Compound, Space group, System, Functional, Remark, Result
strontium mercury cadmium oxide (SrHg16Cd15O32), "C2/m, no. 12", -, r²SCANh, -, atomic volume 16.3 Å^3/atom
dehydroxylated pyrophyllite (Al2Si4O11), P-1, -, r²SCAN+D4, -, E_f -3.10 eV per atom
In5As3S3, "Pmm2, no. 25", neutral In-site vacancy, r²SCAN+rVV10, -, net magnetic moment of the vacancy supercell relative to the pristine supercell 0.00 μ_B
strontium lanthanum nitride (SrLaN4), "C2, no. 5", -, r2SCAN, -, net magnetization 0.00 μ_B/atom
Ag8RuV7F48, R-3, -, HSE06, -, calculated energy band gap 2.07 eV
YFe2Al intermetallic, "Pmma, no. 51", -, r2SCAN, the magnetic order is undecided, largest site-resolved magnetic moment 2.50 μ_B; saturation magnetization 0.71 T; abs(P(EF)) 9 %; energy of the lowest non-ferromagnetic order relative to the ferromagnetic state 3 meV per magnetic atom
bismuth indium selenide (BiInSe), "Pnma, no. 62", -, HSE06, -, calculated minimum vertical gap between the valence and conduction bands 1.27 eV; calculated fundamental gap including spin–orbit effects 0.56 eV; density ρ 7.00 g/cm3; decomposition energy ΔEd (compound minus competing phases) -4 meV per atom
CdAu2SnTe2Se2, "C2, no. 5", -, r²SCAN+rVV10, -, atomic volume 29.1 Å^3/atom